DFT results

A (110)-oriented surface of NaGaO2 (sodium gallate) [I-42d, No. 122] (5.5 Å thick film) was studied in SCAN, where its EA equals 2.91 eV.
Within DFT (LDA), P substituting for O (3-fold site) in Bi12SnO20 [I23] (1 in 20) is found to have a net magnetic moment of the simulation cell (spin only) of 0.999 Bohr magnetons and a largest atomic spin magnetic moment of 0.299 Bohr magnetons.